DFT results

r2SCAN+rVV10 run on β-Si3N4(0001) with 6.0 NH2 and 6.0 NH per nm², reaction N-AlMeCl* + NH3 → N-AlCl(NH2)* + CH4 (co-reactant's ligand exchange; following N-H* + AlMe2Cl → N-AlMeCl* + CH4; the grafted Al is bonded to one N and two NH2 of the surface), 1.50 nm² cell (remark: this method missed its lab check on barriers) finished: forward reaction barrier from the adsorbed state = 1.41 eV, apparent barrier referenced to separated reactants = 1.02 eV, reverse activation barrier with an intermediate as starting state = 2.54 eV
ωB97M-V//r2SCAN+rVV10 run on amorphous Al2O3 with 7.2 OH per nm², reaction O-[C4H12NSi]* + Mo(NtBu)2(NMe2)2 → O-Mo(NtBu)2(NMe2)* + [C4H12NSi]NMe2 (Mo(NtBu)2(NMe2)2 = bis(tert-butylimido)bis(dimethylamido)molybdenum) at a full inhibitor layer of bis(dimethylamino)dimethylsilane (bound by SiMe2(NMe2)2 + H* → SiC4H12N* + C2H7N; 1.8 per nm²), 1.11 nm² cell (remark: not checked against measurements; a higher saddle may lie on the way; an unconfirmed saddle; crowded by its periodic images; one patch of a glass that a learned potential made; the slab has a lower form) finished: transition-state energy relative to the adsorbed state = 3.24 eV
HSE06-D3(BJ)//r2SCAN+rVV10 run on H/Si(100)-(2×1) with H-Si-Si-H dimers, etch step (*Si)2(*SiH)SiH + HCl(g) → (*Si)2SiHCl + *SiH2 (HCl breaking the Si-Si dimer bond; biaxially strained by +2%), A_cell = 1.23 nm² (remark: r2SCAN+rVV10 missed its lab check on barriers) finished: ΔE‡ relative to the adsorbed reactants = 1.43 eV, ΔE‡ measured from the separated reactants = 1.27 eV, reverse activation barrier = 2.24 eV, overall barrier height (largest energy of any state relative to any preceding state) = 1.43 eV
RPBE//r2SCAN+rVV10 run on bare Co(0001), reaction MoOCl4 → MoCl4* + O*, 0.84 nm² cell (remark: r2SCAN+rVV10 missed its lab check on barriers; other bonds change too; the adsorbed molecule has a nearly broken bond; the path was followed in a higher electronic state) finished: transition-state energy relative to the adsorbed state = 0.54 eV
HSE06-D3(BJ)//r2SCAN+rVV10 run on clean (10-10) surface of GaN, reaction NH3(g) → NH2* + H* (dissociative adsorption; NH2 goes to the Ga atom and H to the N atom) at two top atoms that surface each other across a trough (bare Ga and bare N), in-plane supercell area 1.32 nm² (remark: r2SCAN+rVV10 missed its lab check on barriers) finished: forward reaction barrier from the adsorbed state = 0.21 eV, apparent barrier referenced to separated reactants = -1.43 eV, barrier for the reverse reaction = 0.27 eV
HSE06-D3(BJ)//r2SCAN+rVV10 run on α-cristobalite SiO2(101) slab with 4.9 single Si–OH groups per square nanometer of surface, reaction O-SiH2(NEt2)* + NH2 → O-SiH(NEt2)* + NH3 (hydrogen abstraction by a radical; following O-H* + SiH2(NEt2)2 → O-SiH2(NEt2)* + HNEt2; the grafted Si is bonded to one O of the surface), A_cell = 1.63 nm² (remark: not checked against measurements; depends by tenths of an eV on whether the radical is hydrogen-bonded; depends on whether the radical takes a hydrogen bond) finished: barrier height ΔE‡ referenced to the adsorbed reactant state = 0.10 eV, E(TS) − E(separated reactants) = -0.29 eV, reverse energy barrier from the product state before desorption = 1.08 eV, overall activation energy (maximum energy increase from any state to any later state, including desorption) = 0.55 eV
HSE06-D3(BJ)//r2SCAN+rVV10 run on a-HfO2 (6.7 OH/nm²) after the reaction O-H* + Ru(EtCp)2 → O-Ru(EtCp)* + EtCpH, reaction Ru(EtCp)* + H2 → RuH(EtCp)* + H* (with that H on an atom that held the fragment), in-plane cell area 1.19 nm² (remark: not checked against measurements; one patch of a glass that a learned potential made; the adsorbed molecule has a nearly broken bond; the reference surface relaxed to a lower form) finished: transition-state energy relative to the adsorbed state = 0.70 eV
rev-vdW-DF2//r2SCAN+rVV10 run on fluorinated bixbyite In2O3(111), with 3.4 F per nm², ligand transfer F* + Al(CH3)3 → CH3* + AlF(CH3)2, which hands CH3 to a top In atom (originally bonded to 3 O and 3 F), 1.78 nm² cell (remark: r2SCAN+rVV10 missed its lab check on barriers; a higher saddle may lie on the way) finished: intrinsic barrier from the adsorbed state = 0.98 eV, energy of the TS referenced to the separated reactants = -0.36 eV, transition-state energy relative to the adsorbed products = 1.92 eV, overall energy barrier, desorption included (largest energy rise from any state to any later state) = 2.07 eV